Calculated properties

h-ditungsten trinitride
functional: rev-vdW-DF2
mass density: 12.08 g/cm3
E_hull (compound itself excluded from the hull): 355 meV atom⁻¹
density of states at the Fermi level: 0.41 per eV per atom

ErIrBe₄ (space group F4̄3m, No. 216)
functional: r2SCAN meta-GGA
remark: 4f moments left out
net spin moment: 0.00 μ_B/atom

ZnIn₂NF₅ (space group Pmn2₁, No. 31)
functional: r2SCAN+rVV10
incompressibility: 72 GPa

Bi₂Nb₁₀O₇ (space group I4/mmm, No. 139)
functional: r2SCAN meta-GGA
mass density: 8.60 g/cm3
E_hull (compound itself excluded from the hull): 102 meV atom⁻¹
atomization energy per atom: 6.22 eV atom⁻¹
density of states at the Fermi level: 0.35 per eV per atom